First-principles data

## the intermediate in the aqueous cleavage of the Si-O bond of SiF3-OSiH3 (a cluster model of SiO2) by OH⁻, 1 further explicit water, etchant at 1 mol/L, associative path; at this point: adduct
ωB97M-V/SMD//B3LYP-D4 results
Wiberg bond index of the Si–O bond to the leaving group: 0.65
IAO partial charge of the central Si: 2.00 e
partial charge on the leaving oxygen from intrinsic atomic orbital analysis: -1.01 e

## transition state of the gas-phase protolysis Nb((CH3)3CN)(N(CH3)2)3 + N2H4 → Nb((CH3)3CN)(N(CH3)2)2(NH2NH) + HN(CH3)2, singlet path
ωB97X-D3(BJ) results
imaginary frequency magnitude: 1056 cm⁻¹
Hirshfeld partial charge summed over the first reactant's atoms: -0.09 e

## gaseous ScBr, name: scandium monobromide
binary-encounter-Bethe (BEB) theory on G0W0 levels//ωB97X-D3(BJ) results
remark: not checked against measurements; a ground state's spin is unsure
maximum total ionisation cross section by electron impact: 9.89 Å²
incident electron energy at maximum ionization cross section: 54 eV

## amorphous ternary oxide containing gallium and zinc in a mole ratio of 1 to 1, O atom (bonded to 1 Ga and 2 Zn at 1.81 to 1.90 Å), defect-free, quenched sample 3
r2SCAN results
remark: such values missed their lab check; a learned potential made the glass
¹⁷O quadrupolar coupling constant C_Q: 5.25 MHz
ηQ: 0.55

## wurtzite aluminium nitride, Zn substituting for Al next to Ti substituting for Al (Zn_Al–Ti_Al), charge -1, spin 1/2, about Cs symmetry, nucleus: Al with 4 N at 1.86 to 1.89 Å, 3.01 Å from the atom with the most spin, mean of 2 alike
PBEsol on HSE06 geometries results
remark: the isotropic part lacks core polarization
isotropic component of the aluminum-27 hyperfine interaction: 17.4 MHz
²⁷Al dipolar hyperfine coupling b (A∥ = a_iso + 2b): 0.64 MHz

## isolated Mn adatom at the B-type step (triangular microfacet) on Zn(0001)
RPBE results
remark: the same calculation in r2SCAN+rVV10 missed its lab check on metal adatoms; the adatom is metastable, as it's lower once it enters or rearranges the surface
adsorption energy of the adatom attached to the step from the lower terrace, free-atom reference (negative = bound): -2.124 eV

## monoclinic zirconium(IV) oxide (#14), Cl substituting for O (Cl_O), on the O site with 3 Zr neighbours at a mean 2.09 Å, net spin 1 μB at charge 0 and 0 μB at charge -1
DD-r2SCAN results
remark: a lower electronic state was found; such barriers missed their lab check, and real ones can be far lower
classical barrier for electron capture at charge state 0 (configuration-coordinate diagram): 0.01 eV
non-radiative electron-capture barrier by Marcus theory, starting from charge state 0: 0.02 eV

## H/Ru(0001) (1 ML, fcc hollow), N atom (in a molecule with no bond to the surface; bonded to 2 C and Si) of intact adsorbed SiMe3(NEt2), coverage 0.99 per nm²
r2SCAN ΔSCF on r2SCAN+rVV10 geometries results
remark: not checked against measurements; at best metastable, as a reacted form is lower; the hole is probably overscreened in this small cell
core-level N 1s binding-energy shift (relative to N bonded to 2 C and Si in gaseous SiMe3(NEt2), after adding the adsorbate-free surface's work function): -0.78 eV
final-state (screening) part of the N 1s shift (relative to N bonded to 2 C and Si in gaseous SiMe3(NEt2), after adding the adsorbate-free surface's work function): -1.56 eV

## amorphous ternary oxide containing gallium and zinc in a mole ratio of 1 to 2, O atom (neighbours Ga at 1.87 Å (which has 4 O), Zn at 1.89 Å (3 O), Zn at 1.92 Å (3 O); 2.69 Å from the defect) at an O vacancy holding one H (charge +1; as H on metal; the missing O was bonded to 1 Ga and 2 Zn; nearest metals Ga at 1.8 Å, Zn at 1.9 Å, Zn at 2.4 Å, Zn at 3.3 Å and Zn at 3.4 Å)
r2SCAN results
remark: not checked against measurements; a learned potential made the glass; without the cell's charged background, about 0.2 eV higher per unit of positive charge; with the core hole its sign may differ
O 1s binding energy shift without final-state effects, relative to the O average in the defect-free film: 0.15 eV
O 1s binding energy shift without final-state effects, relative to the same atom in the absence of the defect: 0.64 eV

## cubic diindium trioxide, Cd substituting for In (Cd_In), charge 0, spin 1/2, on the In site with 6 O at a mean 2.19 Å, about C2 symmetry, nucleus: O with 1 Cd at 2.14 Å and 3 In at 2.19 to 2.24 Å, with the most spin, mean of 2 alike
r2SCAN on HSE06 geometries results
remark: in a test radical the isotropic part was over 25% off the all-electron value
Fermi contact hyperfine coupling a_iso of ¹⁷O: -36.2 MHz
electron–nuclear dipolar coupling constant T for ¹⁷O (A∥ = A_iso + 2T): -34.9 MHz

## amorphous ternary oxide containing indium and gallium in a mole ratio of 1 to 1, O atom (bonded to 1 In and 2 Ga; 3.18 Å from the defect) at an O vacancy holding one H (charge -1; as H on metal; the missing O was bonded to 1 In and 3 Ga; nearest metals In at 1.5 Å, Ga at 1.7 Å, Ga at 2.1 Å, Ga at 2.7 Å and Ga at 3.0 Å)
HSE06 on r2SCAN geometries results
remark: such values missed their lab check; a learned potential made the glass; metals trap two of the electrons, and in HSE06 such forms are almost never as stable as charge +1; includes a lasting rearrangement of the glass
¹⁷O quadrupolar coupling constant C_Q: 4.93 MHz

## Y/Mo co-doped orthorhombic Pbcn HfO₂ with 12.5% Y and 6.25% Mo on the cation sites, stress-free, one quasi-random Hf26Y4Mo2O64 cell
r2SCAN+rVV10 results
cell volume normalised by the number of cation sites: 36.84 Å^3

## amorphous ternary oxide containing indium and gallium in a mole ratio of 3 to 1, O atom (bonded to 2 In and 1 Ga; 3.65 Å from the defect) at an O vacancy (charge +2; the missing O was bonded to 3 In; nearest metals In at 2.5 Å, In at 2.6 Å, In at 2.9 Å, Ga at 3.1 Å and In at 3.2 Å)
r2SCAN results
remark: not checked against measurements; a learned potential made the glass; includes a lasting rearrangement of the glass; without the cell's charged background, about 0.2 eV higher per unit of positive charge; with the core hole its sign may differ
O 1s binding energy shift without final-state effects, relative to the O average in the defect-free film: 0.53 eV
O 1s binding energy shift without final-state effects, relative to the same atom in the absence of the defect: 0.01 eV

## α-phase PdCl₂(110), reaction Pd(THF)2* + 2 Cl* → Pd vacancy + PdCl2(THF)2(g) at a top Pd atom (originally bonded to 4 Cl), 1.55 nm² cell
RPBE//r2SCAN+rVV10 results
remark: not checked against measurements; a state may be metastable
desorption energy of the volatile etch product: 0.16 eV

## alpha-aluminum(III) oxide, Pd substituting for Al (Pd_Al), charge -2, spin 1/2, about C1 symmetry, nucleus: O with 3 Al at 1.77 to 1.88 Å and 1 Pd at 2.43 Å, 2.43 Å from the atom with the most spin
DD-PBE0 on HSE06 geometries results
Fermi contact hyperfine coupling a_iso of ¹⁷O: -3.07 MHz
electron–nuclear dipolar coupling constant T for ¹⁷O (A∥ = A_iso + 2T): -1.80 MHz
quadrupolar coupling constant χ of oxygen-17: 3.29 MHz
Voronoi spin population of the atom: 0.006 electrons

## amorphous InGaZnO4 with 6.9 OH per nm², band of the antisymmetric Si-Cl stretch of Cl bonded to Si (3 modes per cell) at the reacting site before the step O-H* + O-Si(SiCl3)Cl2* → (O)2Si(SiCl3)Cl* + HCl (earlier: Si2Cl6 binds at O-H and loses Cl as HCl; SiCl3 = trichlorosilyl), 1.2 nm² cell
PBEsol results
remark: not checked against measurements; one small patch, and a learned potential made the glass; rough, from few k-points
IIR per cell (in-plane, x + y): 310 km/mol

## gaseous Mo(cod)(CO)3, name: tricarbonyl(1,5-cyclooctadiene)molybdenum
binary-encounter-Bethe (BEB) theory on G0W0 levels//ωB97X-D3(BJ) results
remark: not checked against measurements
total electron-impact ionization cross section at 8 eV: 0.464 Å²
total electron-impact ionization cross section at 10 eV: 1.78 Å²
total electron-impact ionization cross section at 12 eV: 3.45 Å²
total electron-impact ionization cross section at 15 eV: 6.86 Å²
total electron-impact ionization cross section at 20 eV: 14.6 Å²
total electron-impact ionization cross section at 30 eV: 25.9 Å²

## (0001)-oriented beta-Si₃N₄ with surface concentrations of 6.0 NH₂/nm2 and 6.0 NH/nm2, reaction N-H* + N-ZnEt* → (N)2Zn* + C2H6 (later ligand exchange; following N-H* + ZnEt2 → N-ZnEt* + C2H6; the grafted Zn is bonded to one N and one NH2 of the surface), 1.50 nm² cell
r2SCAN+rVV10 results
TS bond length of the new H-C bond: 1.40 angstrom
TS bond length of the new Zn-N bond: 2.19 angstrom
TS bond length of the scissile N-H bond: 1.38 angstrom
TS bond length of the scissile Zn-C bond: 2.24 angstrom
lower limit of the transition-state imaginary vibrational frequency: 1443 cm⁻¹

## NiCl–Cl bond-breaking step NiCl₂* → NiCl* + Cl* on Ni-terminated δ-Ni₂Si(100) (b < a < c) with 5.7 I nm⁻² preadsorbed, 1.05 nm² cell
r2SCAN+rVV10//rev-vdW-DF2 results
remark: this method puts whole depositions too far uphill; it may split as it lands
reaction energy E_rxn, non-interacting separate adsorbates: -0.27 eV

## gaseous TiBr2, name: titanium dibromide
G0W0@ωB97X-D3(BJ)//ωB97X-D3(BJ) results
remark: not checked against measurements
ionisation energy of occupied level 7, counted from the highest, degenerate levels grouped: 12.7 eV
ionisation energy of occupied level 8, counted from the highest, degenerate levels grouped: 23.4 eV

## the reaction (CH3)3CNH2* → CH3C(CH2)(CH3)NH2* + H* on Ir(111) precovered with 1.9 (Cp) per nm², 1.61 nm² cell
optB88-vdW//rev-vdW-DF2 results
remark: the same calculation in rev-vdW-DF2 missed its lab check on clean surfaces' barriers; the layer has a lower arrangement that the search missed; the clean surface's cell may differ in width
ETS(covered) − ETS(clean), both relative to the gas phase: 0.44 eV

## hydroxylated m-HfO₂(001), 7.6 bridging OH groups per nm², ordered monolayer of the silanetriol C10H7F17O3Si (O-H* + R-Si(OH)3 → O-Si(OH)2R* + H2O, R = 1H,1H,2H,2H-perfluorodecyl), 3.79 molecules per nm², 1 per cell
rev-vdW-DF2 results
remark: not checked against measurements; the silanes aren't cross-linked
ΔE_rxn per molecule (vs uncoated surface + gas, negative if favourable): -1.80 eV
ΔE_rxn per unit area (vs uncoated surface + gas, negative if exothermic): -6.8 eV/nm²

## MgZn7Se8 (F-43m), interstitial W, an ordered alloy
r2SCAN results
remark: the spin is unsure; a lower state may be missing
m_loc(W), q = +1, PAW-sphere projection: 0.81 Bohr magnetons

## reaction Hf(HCl)Cp2(NH)Cl* → HfCp2(NH)Cl* + HCl* on Hf/N-terminated HfN(100)
rev-vdW-DF2 results
remark: this method missed its lab check; an adsorbate's ring lies on the surface, and has nearly left its metal; the barrier may be far too high, as the path may not begin at the reactant's lowest pose; a reactant or product has no intact minimum
ETS − EIS, with the adsorbed reactant as initial state: 1.71 eV

## α-quartz SiO2(0001) with 9.7 geminal silanols per nm², surface O atom (bonded to H and Si, and to B of the adsorbate; donating an H bond to O; 0.2 Å below the adsorbate-free surface's top heavy atom) beside intact adsorbed BH3, coverage 0.70 per nm²
r2SCAN on r2SCAN+rVV10 geometries results
ground-state Bader charge of O: -1.55 e
net Bader charge of the core-ionized oxygen atom, core-hole charge included: -0.92 e

## amorphous ternary oxide containing indium and gallium in a mole ratio of 1 to 2, O atom (bonded to 1 In and 2 Ga; 2.73 Å from the defect) at interstitial H (charge -1; as H on metal; nearest metals Ga at 1.6 Å, In at 2.1 Å, Ga at 2.8 Å, Ga at 2.8 Å and Ga at 2.8 Å)
HSE06 on r2SCAN geometries results
remark: such values missed their lab check; a learned potential made the glass; usually not the lowest form at this charge
¹⁷O quadrupolar coupling constant C_Q: 3.27 MHz

## α-quartz germanium(IV) oxide (#152), N substituting for O next to Al substituting for Ge (N_O–Al_Ge), charge 0, spin 1, about C1 symmetry, nucleus: O with 1 Al at 1.71 Å and 1 Ge at 1.72 Å, 2.76 Å from the atom with the most spin
r2SCAN on HSE06 geometries results
quadrupolar coupling constant χ of oxygen-17: -5.54 MHz
Voronoi spin population of the atom: 0.062 electrons

## 4H-carborundum, F in an interstitial position next to S substituting for C (Fᵢ–S_C), 4H polytype, charge 0, spin 1/2, on the hexagonal site of C, about Cs symmetry, nucleus: C with 4 Si at 1.88 to 1.89 Å, 3.55 Å from the atom with the most spin, mean of 2 alike
r2SCAN on HSE06 geometries results
remark: probably depends on the cell's size; in a test radical the isotropic part was over 25% off the all-electron value
A_iso(¹³C): 26.7 MHz
anisotropic ¹³C HFC A_aniso (A∥ = A_iso + 2A_aniso): 0.14 MHz

## rutile TiO2 (P42/mnm), Mo on Ti's site, net spin 1 μB at charge +1 and 2 μB at charge 0
r2SCAN results
remark: depends on the cell's size; such energies were too low in their lab check
vertical electron photoionization energy of the defect in charge state 0: 0.99 eV

## gaseous NbF3Cl2, name: dichlorotrifluoroniobium
binary-encounter-Bethe (BEB) theory on G0W0 levels//ωB97X-D3(BJ) results
remark: not checked against measurements
maximum total ionisation cross section by electron impact: 13.5 Å²
incident electron energy at maximum ionization cross section: 90 eV

## gaseous CoH(cod), name: (1,5-cyclooctadiene)hydridocobalt
binary-encounter-Bethe (BEB) theory on Hartree-Fock orbitals with an ωB97M-V threshold results
remark: not checked against measurements; a ground state's spin is unsure
kiz (Maxwellian, Te = 2 eV): 1e-15 m³/s
kiz (Maxwellian, Te = 3 eV): 5.8e-15 m³/s
kiz (Maxwellian, Te = 5 eV): 3.1e-14 m³/s
kiz (Maxwellian, Te = 10 eV): 1.5e-13 m³/s

## substitutional Ti on Si sites at the (103)[010] symmetric tilt grain boundary of C11b-WSi₂, one solute atom per 1.00 nm²
RPBE results
remark: not checked against measurements
change in ideal work of separation per segregant atom, Rice-Wang thermodynamic model, segregant at its most favourable site on either fracture surface (negative if embrittling): 0.01 eV